Computed values

Q: What does r2SCAN+rVV10 give for the band of the Ge-H stretch of GeH bonded to Ge and Si (one mode per cell) at the reacting site after the step GeH3* → GeH* + H2(g) (at the two atoms of one dimer (Ge-GeH3 and Ge-H)) on H/Si(001)-(2×1) (fully covered apart from the reacting sites) (2.4 nm² cell) (remark: not checked against measurements; the product may have lower forms)?
A: The IR band intensity per simulation cell (electric field along the surface normal) is 14 km/mol.

Task: estimate the GGA-PBEsol result for the band of the Si-O stretch of OH bonded to Hf and Si (one mode per cell) at the reacting site before the step O-HfCl3* + H2Se → O-HfCl2(SeH)* + HCl (earlier: HfCl4 binds at O-H and loses Cl as HCl) on α-cristobalite SiO2(101) surface with 4.9 single silanol groups per nm² (1.6 nm² cell) (remark: not checked against measurements; less sure, as it couples to atoms that were held; rough, from few k-points).
Answer: absolute IR intensity A per cell (E ∥ surface, both directions summed) 280 km/mol

Q: What does r2SCAN+rVV10 give for the band of the symmetric Mo-F stretch of F bonded to Mo (one mode per cell) at the reacting site after the step MoF6 → MoF5* + F* on clean (-111) facet of m-HfO2 (1.3 nm² cell) (remark: not checked against measurements; other bonds also changed, which the equation doesn't show; the product may have lower forms)?
A: The IR band intensity per simulation cell (electric field along the surface normal) is 68 km/mol.

Task: estimate the r2SCAN+rVV10 result for the band of the Al-O stretch of OH bonded to Al and Zn (mixed with the Al-O stretch of OH bonded to Al and In; one mode per cell) at the reacting site after the step O-AlCl2* + H2O → O-AlCl(OH)* + HCl (earlier: AlCl3 monomer binds at O-H and loses Cl as HCl) on a-InGaZnO4 surface at a coverage of 6.9 OH/nm² (1.2 nm² cell) (remark: not checked against measurements; one small patch, and a learned potential made the glass; noisy force constants; the product may have lower forms).
Answer: IR band intensity per simulation cell (electric field along the surface normal) 32 km/mol

Task: estimate the rev-vdW-DF2 result for the band of the bend of NH bonded to two Si (mixed with the antisymmetric Si-N stretch of NH bonded to two Si; the higher in wavenumber of 2 such; one mode per cell) at the reacting site before the step N-H* + Hf(NMe2)4 → N-Hf(NMe2)3* + HNMe2 on amorphous Si3N4 surface terminated with 4.3 NH2 and 4.3 NH groups per nm² (1.2 nm² cell) (remark: not checked against measurements; one small patch, and a learned potential made the glass).
Answer: IR band intensity per simulation cell (electric field along the surface normal) 5.2 km/mol

Q: What does r2SCAN+rVV10 give for the band of the O-H stretch of OH bonded to two Zr (4 modes per cell) at the reacting site before the step O-H* + HfCl4 → O-HfCl3* + HCl on hydroxylated (001) face of monoclinic-phase ZrO2 with bridge-bonded OH at an areal density of 7.5 nm⁻² (1.1 nm² cell) (remark: not checked against measurements)?
A: The IR band intensity per simulation cell (electric field along the surface normal) is 42 km/mol.

Q: What does GGA-PBEsol give for the band of the antisymmetric N-C stretch of CH3 bonded to N (mixed with the rock of CH3 bonded to N; the lower in wavenumber of 2 such; 3 modes per cell) at the reacting site after the step Hf(NMe2)4 → Hf(NMe2)3* + NMe2* on bare GaN(10-10) (1.0 nm² cell) (remark: not checked against measurements; the product may have lower forms; rough, from few k-points)?
A: The absolute IR intensity A per cell (E ∥ surface, both directions summed) is 24 km/mol.

Task: estimate the r2SCAN+rVV10 result for the band of the antisymmetric Mo-Cl stretch of Cl bonded to Mo and W (one mode per cell) at the reacting site after the step MoCl5 → MoCl4* + Cl* on pristine W(110) slab (1.1 nm² cell) (remark: not checked against measurements; the product may have lower forms).
Answer: IR band intensity per simulation cell (electric field along the surface normal) 0.0 km/mol

Task: estimate the GGA-PBEsol result for the band of the Hf-O stretch of O bonded to Hf and two La (one mode per cell) at the reacting site after the step HfCl4 → HfCl3* + Cl* on bare hexagonal La2O3(0001) (1.2 nm² cell) (remark: not checked against measurements; other bonds also changed, which the equation doesn't show; the product may have lower forms; rough, from few k-points).
Answer: absolute IR intensity A per cell (E ∥ surface, both directions summed) 78 km/mol

Q: What does rev-vdW-DF2 give for the band of the Mo-C stretch of C bonded to three Mo and O (one mode per cell) at the reacting site after the step W(CO)6 → W(CO)5* + CO* on pristine Mo(110) slab (1.1 nm² cell) (remark: not checked against measurements; the product may have lower forms)?
A: The IR band intensity per simulation cell (electric field along the surface normal) is 0.2 km/mol.

Q: What does rev-vdW-DF2 give for the band of the Mo-O stretch of O bonded to Mo (the higher in wavenumber of 2 such; one mode per cell) at the reacting site after the step S-H* + MoO2Cl2 → S-MoO2Cl* + HCl on zinc-blende ZnS(110) with 1 ML of H2S (one per surface Zn), one-third dissociated into SH and H (1.2 nm² cell) (remark: not checked against measurements; the product may have lower forms)?
A: The IR band intensity per simulation cell (electric field along the surface normal) is 62 km/mol.

Task: estimate the GGA-PBEsol result for the band of the in-plane vibration of H bonded to three Ru (the lower in wavenumber of 2 such; 3 modes per cell) at the reacting site after the step SiH3* → SiH2* + H* (earlier: SiH4 dissociates at its bond to H) on pristine Ru(0001) slab (1.0 nm² cell) (remark: not checked against measurements; other bonds also changed, which the equation doesn't show; the product may have lower forms).
Answer: IR band intensity per simulation cell (electric field along the surface normal) 0.0 km/mol

Q: What does r2SCAN+rVV10 give for the band of the symmetric C-H stretch of CH3 bonded to Si (3 modes per cell) at the reacting site before the step O-SiMe3* + Al2Me6 → O-Al2Me5* + SiMe4 (earlier: SiMe3(NMe2) binds at O-H and loses NMe2 as HNMe2) on α-Al2O3(0001) (hydroxylated, bridging OH: 15.3 nm⁻²) (1.4 nm² cell) (remark: not checked against measurements)?
A: The IR band intensity per simulation cell (electric field along the surface normal) is 2.7 km/mol.

Q: What does r2SCAN+rVV10 give for the band of the bend of NH bonded to three Al (the 4th highest in wavenumber of 4 such; one mode per cell) at the reacting site after the step N-H* + HfCl4 → N-HfCl3* + HCl on AlN(10-10) surface with each top-layer Al capped by one NH2 and each top-layer N by one H (0.9 nm² cell) (remark: not checked against measurements; noisy force constants; the product may have lower forms)?
A: The IR band intensity per simulation cell (electric field along the surface normal) is 3.3 km/mol.

Task: estimate the GGA-PBEsol result for the band of the Ir-Si stretch of Si bonded to three C and Ir (mixed with the skeletal bend at Si bonded to three C and Ir; one mode per cell) at the reacting site before the step Cl* + SiMe3* → SiMe3Cl (earlier: SiMe3Cl dissociates at its bond to Cl) on bare Ir(111) (1.0 nm² cell) (remark: not checked against measurements).
Answer: IR band intensity per simulation cell (electric field along the surface normal) 11 km/mol

Task: estimate the GGA-PBEsol result for the band of the bend of SiH bonded to two Ge and Si (2 modes per cell) at the reacting site after the step PH3(g) → PH2* + H* (at the two atoms of one dimer (bare Si and bare Si)) on clean Si0.25Ge0.75(001)-2×1 (2.5 nm² cell) (remark: not checked against measurements; the product may have lower forms).
Answer: IR band intensity per simulation cell (electric field along the surface normal) 0.2 km/mol

Q: What does GGA-PBEsol give for the band of the antisymmetric Al-O stretch of O bonded to three Al (the lower in wavenumber of 2 such; one mode per cell) at the reacting site after the step MoO2Cl2 → MoOCl2* + O* on pristine Al(111) slab (1.1 nm² cell) (remark: not checked against measurements; the product may have lower forms)?
A: The IR band intensity per simulation cell (electric field along the surface normal) is 0.0 km/mol.

Q: What does GGA-PBEsol give for the band of the antisymmetric Mo-O stretch of O bonded to In and Mo (one mode per cell) at the reacting site after the step MoO2Cl2 → MoO2Cl* + Cl* on InAs(110) (bare) (1.6 nm² cell) (remark: not checked against measurements; the product may have lower forms)?
A: The IR band intensity per simulation cell (electric field along the surface normal) is 0.0 km/mol.

Task: estimate the r2SCAN+rVV10 result for the band of the umbrella of CH3 bonded to N (mixed with the antisymmetric deformation of CH3 bonded to N; 6 modes per cell) at the reacting site after the step O-H* + Hf(NMe2)4 → O-Hf(NMe2)3* + HNMe2 on OH-functionalized 4H-SiC(0001) with one group per top-layer Si atom (1.0 nm² cell) (remark: not checked against measurements; an idealized termination; the product may have lower forms).
Answer: IR band intensity per simulation cell (electric field along the surface normal) 1.3 km/mol

Task: estimate the r2SCAN+rVV10 result for the band of the skeletal bend at C bonded to Co, O and three Rh (mixed with the antisymmetric Co-C stretch of CH bonded to two C and Co; antisymmetric Rh-C stretch of C bonded to Co, O and three Rh; one mode per cell) at the reacting site after the step CoCp(CO)2 → Co(C5H5)(CO)* + CO* on pristine Rh(111) slab (1.0 nm² cell) (remark: not checked against measurements; the product may have lower forms).
Answer: IR band intensity per simulation cell (electric field along the surface normal) 0.0 km/mol